Task: estimate the HSE06 + SOC result for holes in ScTaO4 [C2/c].
Answer: Seebeck coefficient at 300 K (doping 1e+18 per cm³) 689 μV/K, Seebeck coefficient at 300 K (doping 1e+19 per cm³) 491 μV/K, Seebeck coefficient at 300 K (doping 1e+20 per cm³) 294 μV/K and Seebeck coefficient at 300 K (doping 1e+21 per cm³) 112 μV/K